DFT results

Task: estimate the ωB97M-V//r2SCAN+rVV10 result for the reaction O-H* + HfCp(OMe)3 → O-Hf(OMe)3* + CpH (HfCp(OMe)3 = (cyclopentadienyl)trimethoxohafnium) at a full inhibitor layer of butanethiol (bound by BuSH + OH* → C4H9S* + H2O; 3.3 per nm²) on amorphous HfO2 surface bearing 6.7 OH groups per nm² (1.19 nm² supercell) (remark: not checked against measurements; one patch of a glass that a learned potential made).
Answer: transition-state energy referenced to the reactants at infinite separation 0.84 eV, reaction barrier from the adsorbed state 1.68 eV, ΔETS, inhibited minus uninhibited surface, each at its best site 2.36 eV, final-state energy with products adsorbed, relative to reactants at infinite separation 0.11 eV and energy of the separated products relative to the separated reactants 0.81 eV

Q: What does HSE06-D3(BJ)//r2SCAN+rVV10 give for the reaction O-H* + Mn(EtCp)2 → O-Mn(EtCp)* + EtCpH (Mn(EtCp)2 = bis(ethylcyclopentadienyl)manganese) on methylated amorphous SiO2 with 2.8 Si-CH3/nm² and 1.4 OH/nm² (model of SiOCH) (1.45 nm² supercell) (remark: r2SCAN+rVV10 missed its lab check on barriers; one patch of a glass that a learned potential made; the gas's spin state is unsure; the slab may have a lower form)?
A: The transition-state energy referenced to the reactants at infinite separation is -0.82 eV.

Q: What does optB88-vdW//r2SCAN+rVV10 give for the reaction Hf(NMe2)4 → Hf(NMe2)3* + NMe2* (Hf(NMe2)4 = tetrakis(dimethylamido)hafnium) at a full inhibitor layer of butyltrihydroxysilane (bound by Si(nBu)(OH)3 → SiC4H11O3* + ½ H2; 5.4 per nm²), less one molecule per cell, on bare W(110) (1.48 nm² cell) (remark: not checked against measurements; from a constrained structure, not a true saddle; the inhibitors move aside, over an unknown barrier; the reference layer relaxed to a lower form)?
A: The transition-state energy referenced to the reactants at infinite separation is 4.88 eV, the reaction barrier from the adsorbed state is 5.71 eV and the ΔETS, inhibited minus uninhibited surface, each at its best site is 7.84 eV.

Task: estimate the rev-vdW-DF2//r2SCAN+rVV10 result for the reaction C8H17S* → C8H16 + SH* at a full inhibitor layer of 1-octanethiol (bound by OctSH → C8H17S* + ½ H2; 5.6 per nm²) on bare TiN(100) (1.78 nm² cell) (remark: r2SCAN+rVV10 missed its lab check on layers' densities and losses).
Answer: activation energy (E_act) 2.91 eV, ΔEr (products adsorbed on the surface) 1.25 eV, reaction energy with products at infinite separation 1.68 eV and by-product desorption energy 0.43 eV

Task: estimate the transition-state theory on rev-vdW-DF2//r2SCAN+rVV10 result for the reaction Ir(MeCp)(chd) → Ir(MeCp)* + chd* (Ir(MeCp)(chd) = (1,3-cyclohexadiene)(methylcyclopentadienyl)iridium) on bare Ru(0001) (1.01 nm² cell, gas at 10 Pa) (remark: this method missed its lab check on sticking probabilities; crowded by its periodic images; the adsorbed molecule has a nearly broken bond; the saddle covers only part of the step; with estimated vibrations).
Answer: lg(r_net / s⁻¹) per site, competing pathways excluded, T = 150 °C -3.2, lg(r_net / s⁻¹) per site, competing pathways excluded, T = 250 °C 0.2, lg(r_net / s⁻¹) per site, competing pathways excluded, T = 350 °C 2.4 and lg(r_net / s⁻¹) per site, competing pathways excluded, T = 450 °C 3.7